First-principles data

Within GGA-PBEsol, NbTiV2Si4 [Pmmm] (+1% biaxial strain in the (010) plane) is found to have a density of states N(E) averaged over approximately EF ± 0.2 eV of 0.703 states/eV per atom and a half-trace of the in-plane stress tensor (compression negative) of 3.106 GPa.